HSE06-D3(BJ)//r2SCAN+rVV10 gives Hf(NO3)4 adsorbed on amorphous SiO2 with 4.1×10¹⁴ OH/cm² (cell footprint 1.45 nm²) (remark: not checked against measurements; one patch of a glass that a learned potential made; the slab has a lower form) an adsorption energy of the intact molecule, negative when bound of -1.44 eV.